Calculated properties

r²SCAN + spin-orbit coupling predicts that Ta2VTe2Se4 (space group P3m1) has an orbital magnetic moment of vanadium with spins along the a axis of 0.031 μB. r²SCAN + spin-orbit coupling predicts that Hf3Mn2Ga6 (space group Pmmn) has a Mn orbital moment for magnetization along the c axis of 0.003 μB and an orbital magnetic moment of manganese with spins along the a axis of 0.017 μB. r²SCAN + spin-orbit coupling predicts that VAt2 (space group P-3m1) has an orbital magnetic moment of astatine with spins along [0.50 1 −0.72] of 0.013 μB and an orbital magnetic moment of astatine with spins along the a axis of 0.011 μB. r²SCAN + spin-orbit coupling predicts that CrTaO4 (space group C2/m) has an orbital magnetic moment of chromium with spins along [1 0 0.20] of -0.030 μB. r²SCAN + spin-orbit coupling gives MnNi5 (space group P-62m) a Mn orbital moment for magnetization along the c axis of 0.017 μB and an orbital magnetic moment of manganese with spins along the a axis of 0.016 μB. r²SCAN + spin-orbit coupling gives NbMn2B4 (space group Immm) an orbital magnetic moment of niobium with spins along the a axis of -0.011 μB, an orbital magnetic moment of manganese with spins along the a axis of 0.022 μB, a m_orb(Nb) for M ∥ b of -0.010 μB and a m_orb(Mn) for M ∥ b of 0.026 μB. r²SCAN + spin-orbit coupling gives Hf2CrPd (space group P4/mmm) a Hf orbital moment for magnetization along the c axis of -0.027 μB and an orbital magnetic moment of hafnium with spins along the a axis of -0.028 μB. r²SCAN + spin-orbit coupling gives Ca3MnI8 (space group R-3m) an orbital magnetic moment of manganese with spins along [−0.07 0.07 1] of 0.026 μB and a Mn orbital moment for magnetization along [110] of 0.026 μB. r²SCAN + spin-orbit coupling predicts that CrRh3 (space group Pmmn) has a Cr orbital moment for magnetization along the c axis of 0.023 μB and an orbital magnetic moment of chromium with spins along the a axis of 0.009 μB. r²SCAN + spin-orbit coupling predicts that VFeNiPt (space group I-4m2) has a Fe orbital moment for magnetization along the c axis of 0.063 μB, a Ni orbital moment for magnetization along the c axis of 0.016 μB, an orbital magnetic moment of vanadium with spins along the a axis of 0.005 μB and an orbital magnetic moment of iron with spins along the a axis of 0.063 μB. r²SCAN + spin-orbit coupling gives SrFe2Ge2 (space group C2/m) an orbital magnetic moment of iron with spins along [1 0 0.16] of 0.072 μB, an orbital magnetic moment of germanium with spins along [1 0 0.16] of 0.000 μB, a m_orb(Fe) for M ∥ b of 0.063 μB and a m_orb(Ge) for M ∥ b of 0.002 μB. r²SCAN + spin-orbit coupling predicts that Gd2CF2 (space group P-3m1) has an orbital magnetic moment of gadolinium with spins along [0.07 0.14 1] of 0.015 μB and an orbital magnetic moment of gadolinium with spins along the a axis of 0.013 μB. r²SCAN + spin-orbit coupling gives LaCuON (space group P4/nmm) a N orbital moment for magnetization along the c axis of -0.011 μB. r²SCAN + spin-orbit coupling gives SrLa2Fe2O7 (space group I4/mmm) a Fe orbital moment for magnetization along the c axis of 0.017 μB and a Fe orbital moment for magnetization along [1 −1 0] of 0.018 μB. r²SCAN + spin-orbit coupling gives HfTaMnFe (space group P4mm) a Hf orbital moment for magnetization along the c axis of -0.014 μB, a Fe orbital moment for magnetization along the c axis of 0.020 μB, a Hf orbital moment for magnetization along [110] of -0.011 μB, a Ta orbital moment for magnetization along [110] of -0.007 μB and a Fe orbital moment for magnetization along [110] of 0.015 μB. r²SCAN + spin-orbit coupling gives CrMnFe2N (space group P4/mmm) a Mn orbital moment for magnetization along the c axis of 0.008 μB, a Fe orbital moment for magnetization along the c axis of 0.049 μB and an orbital magnetic moment of manganese with spins along the a axis of 0.013 μB. r²SCAN + spin-orbit coupling gives Sc3Zr2Fe2 (space group C2/m) an orbital magnetic moment of zirconium with spins along [−0.05 0 1] of -0.012 μB, an orbital magnetic moment of iron with spins along [−0.05 0 1] of 0.038 μB and a m_orb(Fe) for M ∥ b of 0.040 μB. r²SCAN + spin-orbit coupling gives Fe2Ni3Pt2 (space group C2/m) an orbital magnetic moment of iron with spins along [1 0 −0.02] of 0.065 μB, an orbital magnetic moment of platinum with spins along [1 0 −0.02] of 0.086 μB, a m_orb(Fe) for M ∥ b of 0.070 μB and a m_orb(Pt) for M ∥ b of 0.100 μB. r²SCAN + spin-orbit coupling predicts that Mn3Fe (space group Pmm2) has an orbital magnetic moment of iron with spins along the a axis of 0.046 μB and a m_orb(Fe) for M ∥ b of 0.045 μB. r²SCAN + spin-orbit coupling predicts that Mg2CrO4 (space group C2/c) has an orbital magnetic moment of chromium with spins along [1 0 0.30] of -0.033 μB. r²SCAN + spin-orbit coupling predicts that YFe2B2C (space group I4/mmm) has a Fe orbital moment for magnetization along the c axis of 0.041 μB and an orbital magnetic moment of iron with spins along the a axis of 0.060 μB. r²SCAN + spin-orbit coupling predicts that Hf6Co5Pt (space group Cmmm) has a m_orb(Pt) for M ∥ b of 0.033 μB and an orbital magnetic moment of platinum with spins along the a axis of 0.030 μB. r²SCAN + spin-orbit coupling predicts that Co2Ni9Ir (space group P4/mmm) has an Ir orbital moment for magnetization along the c axis of 0.151 μB and an orbital magnetic moment of iridium with spins along the a axis of 0.175 μB. r²SCAN + spin-orbit coupling predicts that Mn2FeZnC (space group P4/mmm) has a Mn orbital moment for magnetization along [1 −1 0] of 0.010 μB, a Fe orbital moment for magnetization along [1 −1 0] of 0.039 μB, an orbital magnetic moment of manganese with spins along [0.23 0.23 1] of 0.007 μB and an orbital magnetic moment of iron with spins along [0.23 0.23 1] of 0.051 μB.